Relaxed structures from a DFT study of S at the (11-22)[1-100] symmetric tilt grain boundary in hcp Ru

They can include metastable forms and reference structures, such as a clean host or a free molecule. Learned potentials proposed many of the starting structures, and made any amorphous part.

A periodic cell (Ru175S), relaxed in r2SCAN with the first 24 atoms held:
176
Lattice="9.3673 5.0477 0 0 10.0955 0 0 0 25.3809" pbc="T T T"
Ru 0.763 2.331 0
Ru 1.579 4.855 0
Ru 6.263 4.855 0
Ru 0.763 7.378 0
Ru 5.446 7.378 0
Ru 1.579 9.902 0
Ru 6.263 9.902 0
Ru 5.446 12.426 0
Ru 3.11 3.063 1.249
Ru 3.916 5.587 1.249
Ru 8.599 5.587 1.249
Ru 3.11 8.111 1.249
Ru 7.793 8.111 1.249
Ru 3.916 10.635 1.249
Ru 8.599 10.635 1.249
Ru 7.793 13.159 1.249
Ru 3.11 3.063 24.132
Ru 3.916 5.587 24.132
Ru 8.599 5.587 24.132
Ru 3.11 8.111 24.132
Ru 7.793 8.111 24.132
Ru 3.916 10.635 24.132
Ru 8.599 10.635 24.132
Ru 7.793 13.159 24.132
Ru 1.578 1.25 2.324
Ru 0.762 3.772 2.324
Ru 5.447 3.773 2.325
Ru 1.579 6.295 2.321
Ru 6.263 6.297 2.324
Ru 0.762 8.819 2.326
Ru 5.445 8.819 2.326
Ru 6.262 11.344 2.322
Ru 3.118 4.496 3.508
Ru 7.801 4.496 3.506
Ru 3.904 7.019 3.508
Ru 8.59 7.018 3.505
Ru 3.118 9.543 3.508
Ru 7.801 9.543 3.507
Ru 3.906 12.067 3.504
Ru 8.59 12.067 3.505
Ru 1.56 2.688 4.625
Ru 0.781 5.218 4.622
Ru 5.462 5.216 4.625
Ru 1.561 7.74 4.622
Ru 6.24 7.739 4.625
Ru 0.782 10.263 4.628
Ru 5.465 10.263 4.625
Ru 6.244 12.787 4.626
Ru 3.903 3.429 5.788
Ru 3.121 5.945 5.793
Ru 7.803 5.953 5.786
Ru 3.903 8.476 5.781
Ru 8.589 8.479 5.785
Ru 3.12 11.007 5.782
Ru 7.802 11.005 5.785
Ru 8.587 13.527 5.782
Ru 0.774 1.621 6.898
Ru 1.556 4.14 6.909
Ru 6.243 4.135 6.906
Ru 0.777 6.664 6.907
Ru 5.463 6.662 6.912
Ru 1.559 9.189 6.923
Ru 6.246 9.186 6.907
Ru 5.461 11.711 6.909
Ru 3.117 2.359 8.073
Ru 3.896 4.876 8.072
Ru 8.586 4.881 8.068
Ru 3.125 7.406 8.067
Ru 7.804 7.404 8.057
Ru 3.903 9.928 8.067
Ru 8.588 9.915 8.068
Ru 7.802 12.439 8.074
Ru 1.569 10.627 9.142
Ru 0.778 3.089 9.215
Ru 5.453 3.073 9.187
Ru 1.564 5.591 9.191
Ru 6.276 5.6 9.198
Ru 0.774 8.105 9.181
Ru 5.458 8.125 9.185
Ru 6.235 10.647 9.194
Ru 3.088 3.832 10.375
Ru 3.916 6.303 10.367
Ru 8.546 6.324 10.351
Ru 3.11 8.817 10.368
Ru 7.791 8.849 10.375
Ru 3.915 11.378 10.372
Ru 8.607 11.359 10.377
Ru 7.791 13.887 10.371
Ru 0.742 4.525 11.419
Ru 5.458 4.507 11.447
Ru 1.571 7.019 11.444
Ru 6.253 7.034 11.442
Ru 0.749 9.524 11.418
Ru 5.449 9.544 11.443
Ru 6.258 12.076 11.441
S 1.762 1.528 11.463
Ru 3.977 2.738 12.744
Ru 3.107 5.227 12.686
Ru 7.789 5.242 12.69
Ru 3.934 7.739 12.706
Ru 8.565 7.773 12.722
Ru 3.167 10.234 12.727
Ru 7.771 10.294 12.702
Ru 8.595 12.803 12.706
Ru 1.582 2.001 13.823
Ru 0.766 4.517 13.928
Ru 5.469 4.517 13.943
Ru 1.581 7.03 13.94
Ru 6.269 7.042 13.947
Ru 0.764 9.56 13.944
Ru 6.271 12.09 13.949
Ru 5.462 9.553 13.95
Ru 3.104 3.793 15.009
Ru 3.925 6.319 15.023
Ru 8.597 6.324 15.011
Ru 3.115 8.839 15.023
Ru 7.796 8.854 15.031
Ru 3.927 11.371 15.021
Ru 8.609 11.374 15.018
Ru 7.796 13.896 15.021
Ru 0.788 3.069 16.158
Ru 5.464 3.081 16.2
Ru 1.567 5.602 16.193
Ru 6.259 5.604 16.199
Ru 0.786 8.132 16.192
Ru 5.461 8.125 16.2
Ru 1.577 10.664 16.168
Ru 6.251 10.651 16.201
Ru 3.126 2.358 17.309
Ru 3.904 4.88 17.314
Ru 8.592 4.883 17.315
Ru 3.126 7.403 17.317
Ru 7.815 7.404 17.315
Ru 3.904 9.93 17.319
Ru 8.598 9.922 17.313
Ru 7.811 12.453 17.316
Ru 0.786 1.621 18.462
Ru 1.563 4.143 18.469
Ru 6.251 4.144 18.477
Ru 0.784 6.668 18.473
Ru 5.466 6.667 18.475
Ru 1.567 9.196 18.469
Ru 6.251 9.191 18.476
Ru 5.467 11.714 18.474
Ru 3.908 3.43 19.596
Ru 3.124 5.954 19.596
Ru 7.81 5.955 19.597
Ru 3.909 8.478 19.596
Ru 8.593 8.478 19.596
Ru 3.124 11.004 19.596
Ru 7.809 11.003 19.595
Ru 8.593 13.527 19.595
Ru 1.563 2.694 20.755
Ru 0.784 5.217 20.755
Ru 5.467 5.217 20.758
Ru 1.564 7.741 20.758
Ru 6.248 7.74 20.759
Ru 0.784 10.265 20.753
Ru 5.467 10.265 20.758
Ru 6.248 12.788 20.759
Ru 3.121 4.497 21.874
Ru 7.805 4.498 21.875
Ru 3.909 7.021 21.876
Ru 8.594 7.02 21.875
Ru 3.121 9.546 21.874
Ru 7.804 9.546 21.875
Ru 3.909 12.069 21.876
Ru 8.594 12.067 21.875
Ru 1.581 1.251 23.056
Ru 0.763 3.772 23.055
Ru 5.447 3.774 23.056
Ru 1.581 6.299 23.056
Ru 6.265 6.298 23.056
Ru 0.763 8.822 23.055
Ru 5.447 8.821 23.055
Ru 6.264 11.346 23.057

A periodic cell (Ru176S), relaxed in r2SCAN with the first 24 atoms held:
177
Lattice="9.3673 5.0477 0 0 10.0955 0 0 0 25.3809" pbc="T T T"
Ru 0.763 2.331 0
Ru 1.579 4.855 0
Ru 6.263 4.855 0
Ru 0.763 7.378 0
Ru 5.446 7.378 0
Ru 1.579 9.902 0
Ru 6.263 9.902 0
Ru 5.446 12.426 0
Ru 3.11 3.063 1.249
Ru 3.916 5.587 1.249
Ru 8.599 5.587 1.249
Ru 3.11 8.111 1.249
Ru 7.793 8.111 1.249
Ru 3.916 10.635 1.249
Ru 8.599 10.635 1.249
Ru 7.793 13.159 1.249
Ru 3.11 3.063 24.132
Ru 3.916 5.587 24.132
Ru 8.599 5.587 24.132
Ru 3.11 8.111 24.132
Ru 7.793 8.111 24.132
Ru 3.916 10.635 24.132
Ru 8.599 10.635 24.132
Ru 7.793 13.159 24.132
Ru 1.579 1.249 2.315
Ru 0.763 3.771 2.317
Ru 5.446 3.771 2.318
Ru 1.58 6.296 2.314
Ru 6.263 6.296 2.316
Ru 0.762 8.819 2.317
Ru 5.447 8.819 2.318
Ru 6.262 11.344 2.315
Ru 3.12 4.497 3.495
Ru 7.801 4.495 3.496
Ru 3.909 7.019 3.494
Ru 8.591 7.018 3.495
Ru 3.119 9.542 3.497
Ru 7.803 9.544 3.497
Ru 3.908 12.065 3.495
Ru 8.591 12.067 3.494
Ru 1.561 2.691 4.609
Ru 0.783 5.219 4.609
Ru 5.466 5.217 4.611
Ru 1.562 7.739 4.605
Ru 6.246 7.738 4.61
Ru 0.783 10.262 4.61
Ru 5.467 10.263 4.612
Ru 6.244 12.787 4.612
Ru 3.908 3.43 5.766
Ru 3.121 5.955 5.764
Ru 7.806 5.952 5.771
Ru 3.907 8.477 5.765
Ru 8.59 8.477 5.765
Ru 3.123 11.003 5.769
Ru 7.806 11.004 5.765
Ru 8.59 13.525 5.763
Ru 0.781 1.62 6.879
Ru 1.565 4.14 6.883
Ru 6.247 4.139 6.886
Ru 0.781 6.66 6.881
Ru 5.466 6.664 6.891
Ru 1.565 9.184 6.879
Ru 6.248 9.19 6.886
Ru 5.464 11.714 6.889
Ru 3.128 2.358 8.038
Ru 3.901 4.879 8.037
Ru 3.124 7.403 8.042
Ru 7.807 7.412 8.04
Ru 3.908 9.924 8.043
Ru 8.586 9.931 8.037
Ru 7.81 12.453 8.045
Ru 8.584 4.88 8.053
Ru 0.779 8.109 9.144
Ru 1.57 10.643 9.131
Ru 0.783 3.083 9.151
Ru 5.464 3.082 9.164
Ru 1.56 5.593 9.167
Ru 6.252 5.601 9.172
Ru 5.456 8.129 9.157
Ru 6.255 10.648 9.163
Ru 3.131 3.843 10.328
Ru 3.902 6.328 10.342
Ru 8.571 6.346 10.288
Ru 3.106 8.832 10.342
Ru 7.776 8.858 10.333
Ru 3.942 11.374 10.341
Ru 7.778 13.874 10.336
Ru 8.601 11.355 10.351
Ru 1.691 2.005 11.311
Ru 0.766 4.509 11.439
Ru 5.424 4.507 11.416
Ru 1.58 7.004 11.432
Ru 6.202 7.036 11.399
Ru 0.823 9.458 11.359
Ru 5.44 9.563 11.428
Ru 6.253 12.081 11.434
S 0.269 1.078 12.689
Ru 3.935 2.704 12.692
Ru 3.122 5.22 12.691
Ru 7.635 5.159 12.691
Ru 3.921 7.756 12.692
Ru 8.289 7.826 12.694
Ru 3.149 10.27 12.691
Ru 7.77 10.333 12.691
Ru 8.594 12.796 12.693
Ru 0.768 4.509 13.941
Ru 6.255 12.081 13.947
Ru 5.425 4.507 13.965
Ru 1.581 7.007 13.95
Ru 6.203 7.037 13.984
Ru 0.822 9.46 14.023
Ru 5.439 9.562 13.952
Ru 1.69 2.005 14.07
Ru 3.903 6.327 15.04
Ru 3.105 8.831 15.042
Ru 3.942 11.372 15.04
Ru 8.602 11.353 15.029
Ru 7.778 13.873 15.047
Ru 3.131 3.842 15.056
Ru 8.571 6.347 15.094
Ru 7.775 8.858 15.052
Ru 0.781 3.083 16.231
Ru 5.462 3.081 16.218
Ru 1.559 5.592 16.214
Ru 6.252 5.601 16.21
Ru 0.778 8.108 16.238
Ru 5.455 8.128 16.226
Ru 6.254 10.647 16.218
Ru 1.569 10.642 16.251
Ru 3.126 2.358 17.342
Ru 3.902 4.881 17.344
Ru 8.585 4.88 17.328
Ru 3.123 7.404 17.339
Ru 7.805 7.413 17.34
Ru 3.909 9.926 17.338
Ru 8.587 9.932 17.343
Ru 7.808 12.453 17.336
Ru 0.78 1.621 18.503
Ru 1.565 4.141 18.498
Ru 6.247 4.141 18.496
Ru 0.78 6.66 18.501
Ru 5.465 6.665 18.491
Ru 1.565 9.185 18.502
Ru 6.248 9.193 18.497
Ru 5.463 11.715 18.493
Ru 3.908 3.43 19.615
Ru 3.121 5.955 19.617
Ru 7.806 5.951 19.611
Ru 3.907 8.477 19.615
Ru 8.59 8.477 19.615
Ru 3.123 11.002 19.613
Ru 7.806 11.003 19.616
Ru 8.591 13.525 19.617
Ru 1.562 2.692 20.774
Ru 0.782 5.217 20.774
Ru 5.465 5.215 20.771
Ru 1.563 7.739 20.777
Ru 6.247 7.739 20.772
Ru 0.782 10.26 20.772
Ru 5.465 10.263 20.771
Ru 6.246 12.787 20.771
Ru 3.12 4.498 21.886
Ru 7.802 4.497 21.884
Ru 3.911 7.02 21.886
Ru 8.592 7.02 21.885
Ru 3.119 9.544 21.885
Ru 7.802 9.545 21.884
Ru 3.909 12.067 21.885
Ru 8.592 12.068 21.887
Ru 1.58 1.251 23.065
Ru 0.762 3.772 23.064
Ru 5.446 3.773 23.062
Ru 1.58 6.298 23.066
Ru 6.264 6.298 23.064
Ru 0.762 8.82 23.064
Ru 5.446 8.821 23.063
Ru 6.263 11.346 23.065

A periodic cell (Ru175S), relaxed in r2SCAN with the first 24 atoms held:
176
Lattice="9.3673 5.0477 0 0 10.0955 0 0 0 25.3809" pbc="T T T"
Ru 0.763 2.331 0
Ru 1.579 4.855 0
Ru 6.263 4.855 0
Ru 0.763 7.378 0
Ru 5.446 7.378 0
Ru 1.579 9.902 0
Ru 6.263 9.902 0
Ru 5.446 12.426 0
Ru 3.11 3.063 1.249
Ru 3.916 5.587 1.249
Ru 8.599 5.587 1.249
Ru 3.11 8.111 1.249
Ru 7.793 8.111 1.249
Ru 3.916 10.635 1.249
Ru 8.599 10.635 1.249
Ru 7.793 13.159 1.249
Ru 3.11 3.063 24.132
Ru 3.916 5.587 24.132
Ru 8.599 5.587 24.132
Ru 3.11 8.111 24.132
Ru 7.793 8.111 24.132
Ru 3.916 10.635 24.132
Ru 8.599 10.635 24.132
Ru 7.793 13.159 24.132
Ru 1.58 1.249 2.318
Ru 0.763 3.768 2.322
Ru 5.446 3.77 2.325
Ru 1.579 6.296 2.318
Ru 6.261 6.296 2.321
Ru 0.762 8.819 2.325
Ru 5.445 8.818 2.327
Ru 6.264 11.343 2.32
Ru 3.115 4.498 3.506
Ru 7.801 4.495 3.505
Ru 3.908 7.019 3.504
Ru 8.59 7.019 3.501
Ru 3.119 9.544 3.505
Ru 7.8 9.544 3.507
Ru 3.905 12.066 3.507
Ru 8.586 12.059 3.511
Ru 1.559 2.692 4.611
Ru 0.78 5.218 4.62
Ru 5.462 5.213 4.622
Ru 1.562 7.733 4.626
Ru 6.243 7.736 4.621
Ru 0.78 10.243 4.612
Ru 5.465 10.262 4.62
Ru 6.244 12.787 4.623
Ru 3.905 3.43 5.778
Ru 7.802 5.95 5.777
Ru 3.124 5.955 5.787
Ru 3.904 8.472 5.789
Ru 8.582 8.488 5.776
Ru 3.118 11.001 5.785
Ru 7.806 11.005 5.792
Ru 8.588 13.519 5.786
Ru 0.772 1.579 6.854
Ru 1.566 4.141 6.91
Ru 6.244 4.142 6.903
Ru 0.783 6.651 6.923
Ru 5.461 6.662 6.907
Ru 1.559 9.179 6.901
Ru 6.242 9.192 6.902
Ru 5.443 11.716 6.914
Ru 3.185 2.353 8.068
Ru 3.899 4.881 8.079
Ru 8.579 4.858 8.082
Ru 3.123 7.405 8.07
Ru 7.777 7.396 8.059
Ru 3.905 9.919 8.071
Ru 8.6 9.928 8.087
Ru 7.808 12.446 8.071
S 0.598 2.851 8.793
Ru 5.467 3.077 9.19
Ru 1.576 5.631 9.196
Ru 6.246 5.596 9.184
Ru 0.776 8.126 9.192
Ru 5.465 8.122 9.188
Ru 1.572 10.65 9.194
Ru 6.245 10.648 9.187
Ru 3.128 3.811 10.382
Ru 3.924 6.337 10.373
Ru 8.597 6.317 10.384
Ru 3.101 8.857 10.379
Ru 7.744 8.876 10.419
Ru 3.923 11.382 10.38
Ru 8.617 11.378 10.377
Ru 7.793 13.896 10.384
Ru 1.566 2.031 11.438
Ru 5.424 4.504 11.437
Ru 0.768 9.579 11.445
Ru 5.467 9.55 11.434
Ru 6.263 12.08 11.447
Ru 0.775 4.475 11.452
Ru 1.577 7.04 11.452
Ru 6.248 7.027 11.451
Ru 3.935 2.719 12.717
Ru 3.118 5.249 12.705
Ru 7.794 5.247 12.693
Ru 3.925 7.78 12.698
Ru 8.609 7.766 12.7
Ru 3.101 10.299 12.69
Ru 7.786 10.296 12.709
Ru 8.611 12.816 12.704
Ru 1.584 1.997 13.926
Ru 0.776 4.524 13.925
Ru 5.463 4.517 13.941
Ru 1.58 7.042 13.944
Ru 6.262 7.04 13.943
Ru 0.778 9.565 13.945
Ru 5.453 9.565 13.942
Ru 6.267 12.089 13.945
Ru 3.111 3.806 15.02
Ru 3.927 6.329 15.022
Ru 8.607 6.329 15.023
Ru 3.107 8.853 15.02
Ru 7.795 8.852 15.021
Ru 3.925 11.377 15.021
Ru 8.612 11.38 15.025
Ru 7.794 13.899 15.018
Ru 0.783 3.08 16.184
Ru 5.464 3.084 16.199
Ru 1.569 5.605 16.199
Ru 6.255 5.605 16.199
Ru 0.782 8.13 16.2
Ru 5.466 8.131 16.197
Ru 1.57 10.653 16.203
Ru 6.253 10.653 16.2
Ru 3.127 2.361 17.314
Ru 3.906 4.885 17.317
Ru 8.591 4.884 17.316
Ru 3.128 7.411 17.316
Ru 7.812 7.409 17.315
Ru 3.908 9.933 17.317
Ru 8.591 9.933 17.317
Ru 7.809 12.457 17.318
Ru 0.781 1.623 18.477
Ru 1.564 4.146 18.474
Ru 6.249 4.147 18.479
Ru 0.783 6.67 18.477
Ru 5.466 6.671 18.476
Ru 1.565 9.194 18.477
Ru 6.25 9.193 18.477
Ru 5.466 11.719 18.477
Ru 3.908 3.433 19.598
Ru 3.124 5.958 19.598
Ru 7.809 5.958 19.598
Ru 3.907 8.481 19.6
Ru 8.592 8.482 19.598
Ru 3.124 11.006 19.598
Ru 7.808 11.006 19.598
Ru 8.592 13.528 19.599
Ru 1.564 2.695 20.759
Ru 0.783 5.219 20.758
Ru 5.466 5.218 20.759
Ru 1.564 7.742 20.761
Ru 6.247 7.742 20.761
Ru 0.783 10.267 20.757
Ru 5.467 10.266 20.759
Ru 6.247 12.79 20.76
Ru 3.12 4.499 21.875
Ru 7.804 4.499 21.875
Ru 3.909 7.022 21.877
Ru 8.593 7.022 21.877
Ru 3.12 9.546 21.876
Ru 7.804 9.546 21.875
Ru 3.909 12.069 21.877
Ru 8.592 12.07 21.876
Ru 1.581 1.252 23.057
Ru 0.763 3.774 23.056
Ru 5.447 3.774 23.057
Ru 1.579 6.298 23.058
Ru 6.264 6.3 23.058
Ru 0.763 8.823 23.057
Ru 5.446 8.822 23.056
Ru 6.264 11.347 23.058

A periodic cell (Ru175S), relaxed in r2SCAN with the first 24 atoms held:
176
Lattice="9.3673 5.0477 0 0 10.0955 0 0 0 25.3809" pbc="T T T"
Ru 0.763 2.331 0
Ru 1.579 4.855 0
Ru 6.263 4.855 0
Ru 0.763 7.378 0
Ru 5.446 7.378 0
Ru 1.579 9.902 0
Ru 6.263 9.902 0
Ru 5.446 12.426 0
Ru 3.11 3.063 1.249
Ru 3.916 5.587 1.249
Ru 8.599 5.587 1.249
Ru 3.11 8.111 1.249
Ru 7.793 8.111 1.249
Ru 3.916 10.635 1.249
Ru 8.599 10.635 1.249
Ru 7.793 13.159 1.249
Ru 3.11 3.063 24.132
Ru 3.916 5.587 24.132
Ru 8.599 5.587 24.132
Ru 3.11 8.111 24.132
Ru 7.793 8.111 24.132
Ru 3.916 10.635 24.132
Ru 8.599 10.635 24.132
Ru 7.793 13.159 24.132
Ru 1.579 1.248 2.32
Ru 0.762 3.769 2.323
Ru 5.447 3.77 2.325
Ru 1.579 6.297 2.322
Ru 6.262 6.296 2.324
Ru 0.762 8.819 2.323
Ru 5.445 8.816 2.324
Ru 6.263 11.341 2.319
Ru 3.118 4.494 3.502
Ru 7.799 4.492 3.504
Ru 3.907 7.018 3.502
Ru 8.587 7.016 3.503
Ru 3.12 9.541 3.502
Ru 7.801 9.541 3.504
Ru 3.907 12.061 3.502
Ru 8.592 12.063 3.504
Ru 1.56 2.689 4.62
Ru 0.78 5.214 4.62
Ru 5.465 5.204 4.63
Ru 1.56 7.734 4.619
Ru 6.242 7.732 4.615
Ru 0.78 10.259 4.618
Ru 5.465 10.262 4.615
Ru 6.244 12.781 4.624
Ru 3.903 3.426 5.776
Ru 3.123 5.951 5.782
Ru 7.803 5.951 5.781
Ru 3.905 8.475 5.8
Ru 8.59 8.473 5.78
Ru 3.116 10.999 5.77
Ru 7.804 10.999 5.78
Ru 8.589 13.518 5.78
Ru 0.777 1.615 6.895
Ru 1.561 4.139 6.899
Ru 6.247 4.127 6.912
Ru 0.779 6.646 6.906
Ru 5.461 6.651 6.902
Ru 1.561 9.18 6.895
Ru 6.247 9.176 6.892
Ru 5.455 11.703 6.902
Ru 3.123 2.357 8.037
Ru 3.901 9.908 8.033
Ru 3.901 4.854 8.073
Ru 8.606 4.878 8.07
Ru 3.122 7.389 8.062
Ru 7.81 7.395 8.064
Ru 8.572 9.922 8.074
Ru 7.813 12.449 8.065
Ru 6.274 10.611 9.14
Ru 0.79 3.059 9.178
Ru 5.448 3.058 9.168
Ru 1.573 5.593 9.181
Ru 6.249 5.591 9.177
Ru 0.773 8.11 9.176
Ru 5.459 8.107 9.175
Ru 1.559 10.626 9.158
Ru 3.109 3.793 10.369
Ru 3.924 6.315 10.37
Ru 8.61 6.322 10.365
Ru 3.115 8.818 10.368
Ru 7.799 8.838 10.368
Ru 8.606 11.364 10.372
Ru 7.799 13.893 10.37
S 4.046 11.648 10.866
Ru 1.539 1.954 11.439
Ru 0.775 4.504 11.44
Ru 5.46 4.52 11.437
Ru 1.583 7.037 11.444
Ru 6.263 7.04 11.447
Ru 0.78 9.541 11.428
Ru 5.44 9.527 11.389
Ru 6.299 12.073 11.443
Ru 7.796 5.239 12.698
Ru 3.12 5.255 12.706
Ru 3.927 7.778 12.684
Ru 8.633 7.754 12.683
Ru 3.12 10.283 12.71
Ru 7.788 10.281 12.701
Ru 8.602 12.805 12.69
Ru 3.941 2.775 12.8
Ru 0.776 4.519 13.944
Ru 1.573 7.039 13.938
Ru 6.268 7.048 13.941
Ru 0.769 9.568 13.94
Ru 5.453 9.559 13.936
Ru 1.584 1.999 13.958
Ru 5.475 4.537 13.955
Ru 6.274 12.092 13.967
Ru 3.926 6.333 15.026
Ru 8.61 6.331 15.02
Ru 3.11 8.862 15.01
Ru 7.798 8.853 15.013
Ru 3.931 11.385 15.028
Ru 8.614 11.38 15.021
Ru 7.799 13.909 15.024
Ru 3.098 3.824 15.059
Ru 0.776 3.088 16.203
Ru 5.465 3.088 16.207
Ru 1.566 5.616 16.205
Ru 6.258 5.611 16.207
Ru 0.783 8.135 16.198
Ru 5.467 8.133 16.198
Ru 1.57 10.657 16.2
Ru 6.254 10.653 16.197
Ru 3.127 2.364 17.323
Ru 3.909 4.89 17.325
Ru 8.593 4.889 17.32
Ru 3.127 7.415 17.32
Ru 7.809 7.414 17.319
Ru 3.907 9.934 17.323
Ru 8.589 9.938 17.322
Ru 7.811 12.46 17.317
Ru 0.783 1.626 18.478
Ru 6.249 4.149 18.481
Ru 1.565 4.151 18.481
Ru 0.782 6.675 18.48
Ru 5.465 6.678 18.481
Ru 1.566 9.197 18.479
Ru 6.25 9.196 18.48
Ru 5.467 11.719 18.477
Ru 3.908 3.436 19.603
Ru 3.124 5.961 19.603
Ru 7.809 5.962 19.6
Ru 3.908 8.484 19.601
Ru 8.593 8.484 19.602
Ru 3.125 11.006 19.602
Ru 7.808 11.008 19.6
Ru 8.591 13.532 19.601
Ru 1.564 2.696 20.761
Ru 0.783 5.221 20.761
Ru 5.467 5.221 20.762
Ru 1.563 7.745 20.763
Ru 6.248 7.744 20.763
Ru 0.783 10.269 20.761
Ru 5.466 10.268 20.761
Ru 6.247 12.791 20.761
Ru 3.121 4.501 21.877
Ru 7.804 4.5 21.876
Ru 3.909 7.023 21.879
Ru 8.593 7.024 21.879
Ru 3.121 9.547 21.877
Ru 7.804 9.548 21.877
Ru 3.91 12.07 21.879
Ru 8.593 12.071 21.878
Ru 1.581 1.252 23.059
Ru 0.763 3.775 23.058
Ru 5.447 3.775 23.058
Ru 1.581 6.301 23.058
Ru 6.264 6.3 23.059
Ru 0.763 8.823 23.058
Ru 5.446 8.822 23.058
Ru 6.264 11.348 23.059

A periodic cell (Ru175S), relaxed in r2SCAN with the first 24 atoms held:
176
Lattice="9.3673 5.0477 0 0 10.0955 0 0 0 25.3809" pbc="T T T"
Ru 0.763 2.331 0
Ru 1.579 4.855 0
Ru 6.263 4.855 0
Ru 0.763 7.378 0
Ru 5.446 7.378 0
Ru 1.579 9.902 0
Ru 6.263 9.902 0
Ru 5.446 12.426 0
Ru 3.11 3.063 1.249
Ru 3.916 5.587 1.249
Ru 8.599 5.587 1.249
Ru 3.11 8.111 1.249
Ru 7.793 8.111 1.249
Ru 3.916 10.635 1.249
Ru 8.599 10.635 1.249
Ru 7.793 13.159 1.249
Ru 3.11 3.063 24.132
Ru 3.916 5.587 24.132
Ru 8.599 5.587 24.132
Ru 3.11 8.111 24.132
Ru 7.793 8.111 24.132
Ru 3.916 10.635 24.132
Ru 8.599 10.635 24.132
Ru 7.793 13.159 24.132
Ru 1.579 1.25 2.323
Ru 0.762 3.771 2.324
Ru 5.446 3.772 2.325
Ru 1.578 6.297 2.32
Ru 6.263 6.296 2.321
Ru 0.763 8.819 2.325
Ru 5.447 8.821 2.325
Ru 6.263 11.346 2.322
Ru 3.118 4.497 3.506
Ru 7.802 4.497 3.505
Ru 3.907 7.018 3.504
Ru 8.59 7.019 3.504
Ru 3.118 9.546 3.506
Ru 7.801 9.543 3.506
Ru 3.907 12.068 3.503
Ru 8.59 12.066 3.504
Ru 1.561 2.693 4.621
Ru 0.782 5.218 4.623
Ru 5.465 5.218 4.625
Ru 1.561 7.741 4.624
Ru 6.243 7.742 4.624
Ru 0.782 10.265 4.623
Ru 5.465 10.265 4.625
Ru 6.244 12.788 4.621
Ru 3.905 3.431 5.783
Ru 3.122 5.958 5.783
Ru 7.802 5.955 5.783
Ru 3.906 8.479 5.78
Ru 8.588 8.48 5.782
Ru 3.124 11.004 5.784
Ru 7.804 11.004 5.783
Ru 8.59 13.526 5.781
Ru 0.778 1.62 6.904
Ru 1.562 4.146 6.903
Ru 6.243 4.144 6.909
Ru 0.779 6.668 6.907
Ru 5.461 6.662 6.911
Ru 1.561 9.19 6.901
Ru 6.244 9.188 6.905
Ru 5.465 11.721 6.904
Ru 3.121 2.363 8.057
Ru 3.899 4.874 8.077
Ru 8.583 4.878 8.064
Ru 3.124 7.403 8.07
Ru 7.807 7.407 8.061
Ru 3.9 9.935 8.082
Ru 8.591 9.928 8.062
Ru 7.806 12.457 8.063
Ru 0.772 3.08 9.179
Ru 5.467 3.078 9.195
Ru 1.568 5.598 9.185
Ru 6.246 5.599 9.185
Ru 0.779 8.118 9.183
Ru 5.46 8.123 9.188
Ru 1.565 10.646 9.175
Ru 6.254 10.65 9.176
Ru 3.937 11.339 10.302
Ru 3.12 3.796 10.403
Ru 3.927 6.314 10.379
Ru 8.594 6.321 10.354
Ru 3.107 8.841 10.365
Ru 7.788 8.847 10.368
Ru 8.585 11.381 10.379
Ru 7.798 13.902 10.368
Ru 1.509 1.969 11.399
Ru 0.755 4.526 11.436
Ru 5.483 4.524 11.448
Ru 1.576 7.041 11.436
Ru 6.255 7.041 11.441
Ru 0.767 9.557 11.437
Ru 5.457 9.56 11.441
Ru 6.289 12.075 11.44
S 3.397 2.7 12.678
Ru 7.812 5.247 12.691
Ru 3.11 5.277 12.691
Ru 3.905 7.79 12.693
Ru 8.617 7.764 12.692
Ru 3.14 10.346 12.692
Ru 7.797 10.276 12.693
Ru 8.618 12.816 12.693
Ru 0.756 4.526 13.946
Ru 5.483 4.523 13.935
Ru 1.579 7.042 13.946
Ru 6.259 7.044 13.941
Ru 0.77 9.558 13.943
Ru 5.458 9.561 13.941
Ru 6.292 12.078 13.946
Ru 1.517 1.975 13.981
Ru 3.122 3.798 14.982
Ru 3.929 6.315 15.003
Ru 8.599 6.322 15.028
Ru 3.107 8.841 15.02
Ru 7.789 8.847 15.016
Ru 8.588 11.381 15.004
Ru 7.801 13.901 15.017
Ru 3.94 11.337 15.082
Ru 0.774 3.08 16.203
Ru 5.467 3.079 16.189
Ru 1.569 5.599 16.198
Ru 6.248 5.6 16.194
Ru 0.78 8.118 16.199
Ru 5.46 8.123 16.195
Ru 1.567 10.648 16.206
Ru 6.256 10.65 16.206
Ru 3.121 2.363 17.325
Ru 3.902 4.875 17.304
Ru 8.586 4.88 17.317
Ru 3.126 7.404 17.311
Ru 7.809 7.409 17.32
Ru 3.902 9.936 17.3
Ru 8.593 9.931 17.32
Ru 7.807 12.458 17.318
Ru 0.779 1.622 18.479
Ru 1.564 4.149 18.479
Ru 6.244 4.145 18.473
Ru 0.781 6.67 18.476
Ru 5.462 6.663 18.471
Ru 1.563 9.192 18.481
Ru 6.246 9.19 18.477
Ru 5.465 11.722 18.479
Ru 3.906 3.432 19.597
Ru 3.124 5.957 19.599
Ru 7.804 5.955 19.598
Ru 3.906 8.478 19.601
Ru 8.59 8.48 19.599
Ru 3.125 11.004 19.598
Ru 7.805 11.004 19.599
Ru 8.592 13.527 19.6
Ru 1.563 2.693 20.761
Ru 0.782 5.218 20.759
Ru 5.465 5.217 20.758
Ru 1.562 7.742 20.758
Ru 6.245 7.742 20.758
Ru 0.781 10.264 20.76
Ru 5.465 10.264 20.756
Ru 6.246 12.789 20.761
Ru 3.12 4.498 21.875
Ru 7.803 4.499 21.876
Ru 3.908 7.019 21.877
Ru 8.592 7.021 21.877
Ru 3.12 9.546 21.875
Ru 7.803 9.545 21.875
Ru 3.909 12.068 21.877
Ru 8.592 12.069 21.877
Ru 1.58 1.251 23.057
Ru 0.762 3.773 23.057
Ru 5.445 3.773 23.056
Ru 1.58 6.298 23.059
Ru 6.263 6.299 23.059
Ru 0.763 8.822 23.056
Ru 5.446 8.821 23.056
Ru 6.263 11.348 23.057
